HISS predicts that interstitial H in amorphous InGaZnO4 (cooled at 3 K/ps) (168-atom sample no. 3) (remark: a learned potential made the glass; not checked against measurements) has a transition level below conduction band (+1/-1, between each charge's most stable site, counting only the hydride at -1) of -0.51 eV and a transition level below conduction band (+1/-1, between each charge's most stable site) of -0.19 eV.